Computed values

Within r2SCAN+rVV10, an isolated Cd atom on suspended single-layer h-BN containing a hexavacancy (one hexagonal ring removed) (adsorbed state, relaxed) is found to have a QTAIM charge of Cd of 0.75 e, a Hirshfeld-partitioned spin magnetization on Cd of 0.36 Bohr magnetons, a net spin moment of 2 Bohr magnetons and a minimum Cd–N distance of 2.21 angstrom.
the reaction Si(CH3)3(N(C(CH3)(NCH3))(CH3))* → Si(CH3)2(N(C(CH3)(NCH3))(CH3))* + CH3* on Cu(111) was studied in RPBE//rev-vdW-DF2, where its saddle-point energy with respect to the gaseous reactant equals 2.92 eV.
The etch step (*Si)(*SiH)2SiH + HF(g) + H2O(g) → (*Si)(*SiH)SiHF + *SiH2 + H2O(g) (HF breaking the Si-Si chain bond, with H2O as the proton's relay) on (110) surface of silicon with every outermost atom terminated by a single hydrogen atom (A_cell = 1.25 nm²) was studied in HSE06-D3(BJ)//r2SCAN+rVV10 with a ωB97M-V cluster correction (remark: not checked against measurements), where its co-adsorption energy of the two reactant molecules (negative if bound) equals -0.64 eV, its net energy change from isolated reactants to isolated products equals -0.31 eV, its final-state energy relative to the separated reactants (products still adsorbed) equals -0.48 eV and its desorption energy E_des of the volatile product equals 0.17 eV.
Within HSE06 (partly with r2SCAN force constants) + T-matrix and Boltzmann transport, O on P's site in zinc-blende BP (F-43m) (charge -1, O relaxed off the site, no free-carrier scattering, 1e20 defects/cm³) (remark: the same calculation in r2SCAN missed its lab check on dopants that give free carriers; from a small supercell, whose images affect the defect strongly) is found to have a phonon thermal conductivity at 300 K with the defect's mass mismatch but unchanged force constants of 432 W/(m K) and a phonon thermal conductivity at 300 K with defect-induced force-constant changes but no mass difference of 149 W/(m K).
Within HSE06 on r2SCAN geometries, an In atom (bonded to 4 O and 1 H; to 5 O without the defect; 1.91 Å from the defect) at an O vacancy holding two H (charge 0; as two H on metals; the missing O was bonded to 2 In, 1 Ga and 1 Zn; nearest metals Ga at 1.7 Å, Zn at 2.0 Å, In at 2.2 Å, In at 2.6 Å and Zn at 3.3 Å) in InGaZnO4 quenched into the amorphous state at 3 K ps⁻¹ (remark: such values missed their lab check, which had only other elements; a learned potential made the glass) is found to have a ¹¹⁵In quadrupole coupling C_Q (eQV_zz/h) of 387 MHz.
a free-standing HfO2 slab (parent phase: polar orthorhombic Pca21, orientation: (001), cation layers: 6) (polar c axis, bare surfaces, positive and negative faces defined by the polarization before relaxation) was studied in LDA on r2SCAN+rVV10 geometries (remark: not checked against measurements), where its polymorph energy of the bulk from which the slab was cut, measured from the monoclinic (P21/c) bulk equals 48.6 meV per cation.
Within LAK on r2SCAN geometries, a Ga atom (bonded to 5 O; to 4 O without the defect; 3.77 Å from the defect) at an O vacancy holding one H (charge +1; as H on metal; the missing O was bonded to 3 Ga; nearest metals Ga at 1.7 Å, Ga at 1.9 Å, Ga at 2.1 Å, Ga at 3.3 Å and Ga at 3.4 Å) in amorphous form of Ga2O3 (remark: such values missed their lab check; a learned potential made the glass) is found to have a gallium-71 quadrupolar coupling C_Q of 7.9 MHz.
An O atom (bonded to 2 In and 1 Ga; 1.80 Å from the defect) at interstitial H (charge +1; as a hydroxyl; nearest metals Zn at 2.5 Å, In at 2.6 Å, Ga at 2.6 Å, In at 2.7 Å and In at 3.0 Å) in amorphous phase of In-Ga-Zn-O with 4:1:1 cation stoichiometry was studied in HSE06 on r2SCAN geometries (remark: such values missed their lab check; a learned potential made the glass), where its NQCC C_Q for ¹⁷O equals -3.01 MHz.
A top In atom (originally bonded to 5 O) carrying 3 Cl and 1 CO (the surface has 3 H on its O atoms) on bare (111) facet of bixbyite-structured In2O3 (1.78 nm² slab cell) was studied in r2SCAN+rVV10 (remark: a state may be metastable), where its Bader charge of the In atom equals 1.76 e, its total Bader charge of the ligands equals -1.89 e, its outward displacement of the In atom equals 2.44 angstrom, its minimum In-surface bond length equals 2.01 angstrom and its number of unbroken bonds between the In atom and the surface equals 1.
Within LAK on r2SCAN geometries, an H atom (neighbours Ga at 1.70 Å (which has 3 O), Ga at 1.73 Å (3 O); nearest O at 2.66 and 2.69 Å) at an O vacancy holding one H (charge 0; as H on metal; the missing O was bonded to 2 Ga and 1 Zn; nearest metals Ga at 1.8 Å, Ga at 2.0 Å, Zn at 2.4 Å, Ga at 3.6 Å and Ga at 3.7 Å) in amorphous Ga-Zn-O with Ga:Zn = 1:1 (remark: a learned potential made the glass; this form is never the stable one in HSE06) is found to have a s-orbital spin population in the atom's PAW sphere of 0.018 electrons.
the reaction CCHCHCHCCC* → CCHCHCHC* + C2* on Al/Ni-terminated NiAl(110) was studied in r2SCAN+rVV10//rev-vdW-DF2 (remark: the same calculation in rev-vdW-DF2 missed its lab check), where its barrier height from the adsorbed reactant to the transition state equals 0.96 eV.
The etch step (*O)SiF3 + HCl(g) → *OH + SiClF3(g) (HCl breaking the last Si-O back bond; once the site has reacted with 2 HF) on amorphous SiO2 surface with 4.1 OH nm⁻² (initial Si site coordination: 3 F at 1.56/1.57/1.57 Å + 1 O at 1.60 Å, A_cell = 1.45 nm²) was studied in ωB97M-V//r2SCAN+rVV10 with a CCSD(T) cluster correction (remark: not checked against measurements; one patch of a glass that a learned potential made; one site of one small amorphous model; the surface is metastable, as it has a lower form), where its energy of adsorption before the reaction step (negative if bound) equals -0.35 eV, its energy of reaction between the separated reactants and the separated products equals 0.62 eV and its E(adsorbed products) − E(separated reactants) equals 0.24 eV.
Within r2SCAN + a Boltzmann size-effect model, CrB-type CaSi (Cmcm) ((001) top surface, current along [100], single crystal with fully diffuse surfaces) (remark: not checked against measurements; its bulk resistivity comes from a calculation that missed its lab check) is found to have a line resistivity at 295 K (5 nm CD, aspect ratio 1) of 91.2 uOhm cm, a line resistivity at 295 K (10 nm CD, aspect ratio 1) of 65.4 uOhm cm and a line resistivity at 295 K (20 nm CD, aspect ratio 1) of 52.1 uOhm cm.
Interstitial B in Al3Sc (Pm-3m) was studied in RPBE (remark: not checked against measurements), where its ΔEf relative to the most stable B site (Al-rich limit set by E_f = 0 for a native defect) equals 0.00 eV, its ΔEf relative to the most stable B site (Sc-rich limit set by E_f = 0 for a native defect) equals 0.00 eV and its relative formation energy of B (most stable site = 0) at chemical potentials midway between the two limits equals 0.00 eV.
Cu_i in gallium arsenide (GaAs) (q = +1, without phonon-carrier scattering) was studied in HSE06 (partly with r2SCAN force constants) + T-matrix and Boltzmann transport (remark: the same calculation in r2SCAN missed its lab check on dopants that give free carriers; the defect's scattering is probably a little low; rough, as it relaxed to another structure than r2SCAN's; that move may be an artifact of one k-point), where its defect concentration at which κ_latt(300 K) is 10% below its defect-free value equals 4.4e+18 per cm³ and its defect concentration at which κ_latt(300 K) is 50% below its defect-free value equals 1.1e+20 per cm³.
Within RPBE ΔSCF on r2SCAN+rVV10 geometries, a Si atom (in C6H15NSi; bonded to H and N, and to 3 Co of the surface) of reacted SiH3(NiPr2) (split into C6H15NSi (on Co) and 2 × H (on Co)) on adsorbate-free Co(0001) (surface coverage 1.19 nm⁻²) (remark: its lab check passed, but had no case like this; other products may be lower) is found to have a Si 2p3/2 BE (vs. EF, one-point calibration to experiment) of 99.76 eV.
a •N≡Ga3 center near the Si3N4 interface with polar GaN surfaces (0.8 Å into the GaN from interface 2, the N face, (000-1), of GaN against Si3N4, total charge 0, reaction: N-H + H′2 → N-H′ + HH′) was studied in DFT (r2SCAN) (remark: one path at one site in one model; an end point may not be fully relaxed; the path dips below its start; not checked against measurements), where its relative energy of the initial configuration (zero: neutral passivated defect alone + gaseous H2) equals 0.37 eV.
hexafluoroacetylacetone (enol) adsorbed on β-Si3N4(0001) with 6.0 NH2 and 6.0 NH per nm² (molecular adsorbate, areal density 0.67 nm⁻²) was studied in rev-vdW-DF2//r2SCAN+rVV10 (remark: not checked against measurements; at best metastable, as a reacted form is lower in r2SCAN+rVV10), where its E_ads (negative for stable adsorption) equals -0.45 eV.
Within ωB97M-V//ωB97X-D3(BJ), the gas-phase dissociative electron attachment e⁻ + AsH2(SiH3) → AsH(SiH3) + H⁻ (remark: not checked against measurements) is found to have an Eth (thermochemical, 0 K) of 2.31 eV.
Within r2SCAN on r2SCAN+rVV10 geometries, a free-standing Hf0.5Zr0.5O2 slab (parent phase: polar orthorhombic Pca21, orientation: (101), cation layers: 8) (both faces modified, each with 3 × (2 F replacing one O) per 37 Å² cell, Hf and Zr occupying alternate planes, polar along c) (remark: not checked against measurements; includes the effect of the field from its faces' net charge) is found to have a surface excess energy per unit area, averaged over the top and bottom surfaces and referenced to the crystal and free HF and H2O at 0 K of -0.976 J/m^2, a total energy referenced to the monoclinic (P21/c) bulk crystal and isolated HF and H2O at T = 0 K of -225.6 meV per cation and a reaction energy ΔEr of the pristine film with HF, releasing H2O, per O replaced by 2 F (negative if favourable) of -2.241 eV.
Within r2SCAN+rVV10, the reaction O-H* + AsH3 → O-AsH2* + H2 on amorphous Si2N2O with surface coverages of 1.7 nm⁻² for NH2, 3.4 nm⁻² for OH and 3.4 nm⁻² for NH (in-plane cell area 1.18 nm²) (remark: one patch of a glass that a learned potential made; the slab has a lower form) is found to have a transition-state Bader charge of the reacting O atom of -1.41 e and a transition-state Bader charge of the reacting As atom of 1.06 e.
A neutral P atom on Si's site in H-covered 4H-SiC(11-20) (in-plane supercell area 1.07 nm²) was studied in r2SCAN+rVV10, where its Bader charge of the P atom (in the top atomic layer) equals 2.55 e, its Bader charge of the P atom (in the second atomic layer) equals 2.49 e, its Bader charge of the P atom (in the third atomic layer) equals 2.52 e, its Bader charge of the P atom (in the fourth atomic layer) equals 2.52 e, its Bader charge of the P atom (in the fifth atomic layer) equals 2.49 e and its Bader charge of the P atom (in the top atomic layer, without that site's H) equals 1.38 e.
A Zn atom (neighbours O at 1.97, 1.97, 1.98 and 2.11 Å; nearest metal Zn at 2.79 Å; 2.51 Å from the defect) at an O vacancy (charge +2; the missing O was bonded to 1 In and 3 Zn; nearest metals Zn at 1.8 Å, Zn at 2.4 Å, Zn at 2.5 Å, Zn at 2.9 Å and In at 3.2 Å) in amorphous phase of In-Ga-Zn-O with 5:1:6 cation stoichiometry was studied in DFT (r2SCAN) (remark: such values missed their lab check; a learned potential made the glass), where its ⁶⁷Zn NMR quadrupolar coupling parameter C_Q equals 20.5 MHz and its quadrupolar asymmetry equals 0.64.
A free-standing (100) slab, 2.19 nm thick, of intermetallic PtAl (P213) (thickness: 18 atomic layers, termination on both faces: Al/Pt cut 0.92 Å above the next Al/Pt layer, temperature: 300 K, current direction: more conductive in-plane <100>) was studied in PBEsol on rescaled r2SCAN geometries (remark: not checked against measurements), where its Sharvin conductance per unit width equals 5.60 G₀/nm, its ballistic conductance normalised to cross-sectional area equals 0.198 ×10¹⁵ S/m², its conductance per unit cross section relative to bulk in the ballistic limit equals 0.950 and its fraction of bulk conductivity at the same constant scattering time equals 0.979.